Simulation summary

## (0 0 1) monoclinic Y3Pt2Ni surface [P2_1/m], 10.5 Å film
DFT (PBEsol) results
electron work function: 2.56 eV

## (1 0 0) tetragonal SrAg2SbAs surface [P4/nmm], 11.5 Å film
r2SCAN meta-GGA results
electron work function: 4.25 eV

## (10-10) trigonal Ti2TaRu6Al3 surface [P-3m1], 11.1 Å film
DFT (PBEsol) results
electron work function: 4.27 eV

## TiNi4 [I4/m], (110) surface, 7.9 Å film
MS1 results
electron work function: 4.27 eV

## (1 0 1) tetragonal TaPd surface [P4/mmm], 11.5 Å film
DFT-LDA results
electron work function: 5.03 eV

## (1 1 0) tetragonal ScZr3Cu4 surface [P4/mmm], 6.8 Å film
optB88-vdW results
electron work function: 3.88 eV

## (1 0 0) monoclinic RbAgInCl6 surface [C2], 3.5 Å film
DFT-LDA results
electron work function: 6.23 eV

## La2AuGe, (110) slab, about 10 Å thick (on the ordered crystal's own axes), with Lu for the outermost La
HSEsol results
electron work function: 3.72 eV

## NbPdTe2 [P21/c], sheet, 2 layers
rVV10 results
electron work function: 4.63 eV

## Zr5TiZn6 [Cmmm], (010) surface, 20.7 Å film
HSE06 hybrid DFT results
electron work function: 3.97 eV

## (1 1 0) tetragonal FeCo5 surface [P4/mmm], 6.9 Å film
HSE06 hybrid DFT results
remark: doubtful: the cells may be in different spin or electronic states, so their differences needn't come from the stated change
electron work function: 4.12 eV

## (1 0 0) orthorhombic LaBi2Sb2 surface [Cmcm], 9.0 Å film
mBEEF results
electron work function: 3.95 eV

## Co2ZnGe [P4/mmm], (110) surface, 6.0 Å film
HSE06 hybrid DFT results
electron work function: 4.64 eV

## (1 0 0) tetragonal Sc3Pd2 surface [P4/mbm], 10.9 Å film
BLYP results
electron work function: 2.66 eV

## (1 1 0) tetragonal Ti2MoAu surface [P4/mmm], 4.5 Å film
HSEsol results
electron work function: 4.29 eV

## (1 0 0) tetragonal SrZnRhSn2 surface [P4/nmm], 9.1 Å film
r2SCAN meta-GGA results
electron work function: 3.85 eV

## YRu2GeSi [I4mm], (100) surface, 4.2 Å film
DFT (PBEsol) results
electron work function: 4.47 eV

## (10-10) trigonal MgIr2Sn2 surface [P-3m1], 11.6 Å film
r2SCAN+SOC results
electron work function: 4.65 eV

## (1 0 0) tetragonal Ag2Sn surface [I4/mmm], 3.6 Å film
HSE06 hybrid DFT results
electron work function: 4.18 eV

## B2 ScZn [Pm-3m], (110) surface, 9.3 Å film
DFT (PBEsol) results
electron work function: 3.84 eV

## Sc2RuIr, (110) slab, about 9 Å thick
BEEF-vdW results
electron work function: 4.29 eV

## (1 1 0) monoclinic LaPd2Sn2 surface [C2/m], 13.0 Å film
DFT (PBEsol) results
electron work function: 4.48 eV

## (0 1 0) orthorhombic TiMoAl2 surface [Imm2], 8.4 Å film
optB88-vdW results
electron work function: 4.41 eV

## (0 0 1) A15 chromium surface, 8.4 Å film
vdW-DF3-opt2 results
electron work function: 5.11 eV
lab value: Cr (phase not stated): work function = 4.5 eV (thermionic)